| Crystal | Case | Functional | Remark | Result |
|---|---|---|---|---|
| anatase TiO₂ (I41/amd) with Ta/(Ta+Ti) = 3.12% (9.1×10²⁰ cm⁻³) | neutral dopants in a periodic supercell, undoped r2SCAN lattice parameters, without SOC | LAK on r2SCAN geometries | not checked against measurements | ε_F − ε_c for rigid undoped-host bands at matched electron concentration 0.308 eV; D(E_F) for rigid bands of the pure host at matched electron density 5.4e+21 per eV per cm³ |
| InSb:Sn (F-43m, N_Sn = 9.0×10²⁰ cm⁻³, 6.25% of In sites) | neutral dopants in a periodic supercell, lattice constants fixed at the undoped r2SCAN+rVV10 values, without SOC | TASK on r2SCAN geometries | not checked against measurements; the sampled k-points may miss some valleys | height of the Fermi level above the conduction band bottom in the undoped crystal with the same free-electron density and a uniform neutralising background 1.116 eV |
| cubic BN (F-43m) with Si at 1.56% of the B positions and a dopant density of 1.3 × 10²¹ /cm³ | neutral dopants in a periodic supercell, undoped r2SCAN lattice parameters, without SOC | LAK on r2SCAN geometries | not checked against measurements | height of the Fermi level above the conduction band bottom in the undoped crystal with the same free-electron density and a uniform neutralising background 0.468 eV |
| Zn2SnO4 (P4122) with Hf on 6.25% of the Zn sites (1.5×10²¹ cm⁻³) | periodic array of neutral dopants, site beside 6 O, at the undoped r2SCAN lattice, site symmetry 2, no spin-orbit coupling | TASK on r2SCAN geometries | not checked against measurements; another form is close in energy, and other methods may prefer it | height of the Fermi level above the conduction band bottom in the undoped crystal with the same free-electron density and a uniform neutralising background 1.841 eV |
| I-doped SnO₂ (P42/mnm, 2.08% of O sites substituted, 1.1×10²¹ cm⁻³) | neutral dopants repeated periodically, r2SCAN lattice constants of the undoped host, site symmetry m (C_s), SOC neglected | HSE06 on r2SCAN geometries | not checked against measurements; another form is close in energy, and other methods may prefer it; the Fermi level is uncertain | E_F − E_CBM 1.359 eV |
| ZnO (P63mc) with Lu on 1.39% of the Zn sites (5.9×10²⁰ cm⁻³) | periodic array of neutral dopants, at the undoped r2SCAN lattice, no spin-orbit coupling | DFT (r2SCAN) | not checked against measurements | ε_F − ε_c for rigid undoped-host bands at matched electron concentration 0.869 eV; D(E_F) for rigid bands of the pure host at matched electron density 1.4e+21 per eV per cm³ |
| 2H-WSe2 (P63/mmc) with Br on 1.56% of the Se sites (5.0×10²⁰ cm⁻³) | bulk layered crystal, periodic array of neutral dopants, at the undoped r2SCAN+rVV10 lattice, no spin-orbit coupling | LAK on r2SCAN+rVV10 geometries | not checked against measurements | ε_F − ε_c for rigid undoped-host bands at matched electron concentration 0.133 eV; D(E_F) for rigid bands of the pure host at matched electron density 6e+21 per eV per cm³ |
| tin-doped α-Ga₂O₃, R-3c, with Sn substituting for 1.56% of the Ga atoms (6.5×10²⁰ /cm³) | neutral dopants in a periodic supercell, undoped r2SCAN lattice parameters, without SOC | LAK on r2SCAN geometries | not checked against measurements | E_F − E_CBM 0.851 eV |
| wurtzite CdSe (P63mc) with I on 2.78% of the Se sites (4.9×10²⁰ cm⁻³) | periodic array of neutral dopants, at the undoped r2SCAN+rVV10 lattice, no spin-orbit coupling | DFT (r2SCAN) | not checked against measurements | height of the Fermi level above the conduction band bottom in the undoped crystal with the same free-electron density and a uniform neutralising background 1.100 eV |
| ZnTe (F-43m) with a substitutional chlorine concentration of 1.1×10²¹ cm⁻³ (6.25% of the tellurium sublattice) | neutral dopants in a periodic supercell, lattice constants fixed at the undoped r2SCAN+rVV10 values, without SOC | HSE06 on r2SCAN geometries | not checked against measurements | ε_F − ε_c for rigid undoped-host bands at matched electron concentration 0.731 eV; D(E_F) for rigid bands of the pure host at matched electron density 7.1e+21 per eV per cm³ |
| α-Ga₂O₃ (R-3c) with Sn/(Sn+Ga) = 3.12% (1.3×10²¹ cm⁻³) | neutral dopants in a periodic supercell, undoped r2SCAN lattice parameters, without SOC | LAK on r2SCAN geometries | not checked against measurements | E_F − E_CBM 1.231 eV |
| MgZnO₂ (Pmc21) with 6.25% of the Mg sites occupied by In (1.3×10²¹ cm⁻³) | ordered alloy, neutral dopants in a periodic supercell, undoped r2SCAN lattice parameters, without SOC | HSE06 on r2SCAN geometries | not checked against measurements; the Fermi level is uncertain | E_F − E_CBM 1.001 eV |